First-principles data

Pd5Ni (P4/mmm), (110) surface, 7.7 Å film by BEEF-vdW (remark: doubtful: it includes the strain energy of another functional's geometry) -> surface energy 1.52 J/m²
MgCd4Se2Te3 (Cm), (010) surface, 4.5 Å film by HISS (remark: doubtful: it includes the strain energy of another functional's geometry) -> surface energy 0.26 J/m²
CuMnPt$_3$ (Cmcm, #63), (001) surface plane, 3.9 Å thick by HSE12s (remark: not the ground state; doubtful: it includes the strain energy of another functional's geometry) -> surface energy 1.88 J/m²
Al$_4$CuNi$_2$Pt (P4mm, #99), (110) surface plane, 10.3 Å thick by MACE-MPA-0 (machine-learned potential) -> surface energy 1.22 J/m²